Computed values

PBEsol on r2SCAN geometries run on fluorinated monoclinic HfO2(-111), with 18.3 F per nm², one impact of a neutral 50 eV Ne atom, incident along the normal, aimed at a point 0.1 Å from the highest Hf atom, on a line that passes 0.54 Å from F 1.8 Å above the top and 0.10 Å from Hf at the top, slab at 0 K (remark: not checked against measurements; one trajectory, not a mean) finished: total-energy difference, final state (relaxed slab, departed species at rest) minus initial state (undisturbed slab, free projectile) = 8.38 eV
PBEsol on r2SCAN geometries run on hydrogen-terminated silicon (100) in the 2×1 reconstruction (one H at each end of every dimer), one impact of a neutral 25 eV Kr atom, straight down the normal, aimed 1.92 Å off the Si atom sitting 1.2 Å below the top and 0.14 Å off the Si atom sitting 2.5 Å below the top, slab at 0 K (remark: not checked against measurements; the slab is thin for this impact; not converged with the k-mesh; a longer run might end differently; one trajectory, not a mean) finished: energy of the relaxed slab containing the Kr, plus the ejecta at rest, minus that of the untouched slab and the free projectile = 8.64 eV